Calculated properties

gaseous SrBr (name: strontium monobromide) was studied in ωB97M-V//ωB97X-D3(BJ), where its Sr 5s share of the orbital emptied by vertical ionization equals 85 %, its share of the orbital emptied by vertical ionization that lies outside the free atoms' occupied shells equals 10 % and its root-mean-square radius of the orbital emptied by vertical ionization equals 2.4 Å.
gaseous Sr(allyl) (name: (allyl)strontium) was studied in ωB97M-V//ωB97X-D3(BJ), where its Sr 5s share of the orbital emptied by vertical ionization equals 89 %, its share of the orbital emptied by vertical ionization that lies outside the free atoms' occupied shells equals 7 % and its root-mean-square radius of the orbital emptied by vertical ionization equals 2.5 Å.
Within ωB97M-V//ωB97X-D3(BJ), gaseous SrCl (name: strontium monochloride) is found to have a Sr 5s share of the orbital emptied by vertical ionization of 86 %, a share of the orbital emptied by vertical ionization that lies outside the free atoms' occupied shells of 10 % and a root-mean-square radius of the orbital emptied by vertical ionization of 2.4 Å.